Calculations on the cadmium beryllium oxide Cd3BeO4 in No. 31 with HSE06 yield an E_form of -1.42 eV/atom.
Calculations on a (10-15) slab of zirconium lead oxide Zr4PbO2 in No. 194 with r2SCAN yield a surface energy σ of 1.26 J/m^2.
With r2SCAN, we obtain for the calcium bismuth oxide Ca4Bi2O in No. 122 an incompressibility of 30 GPa.
Calculations on the titanium indium nitride Ti2In2N in No. 166 with r2SCAN yield a rigidity modulus of 56 GPa and a Young's modulus (Y) of 145 GPa.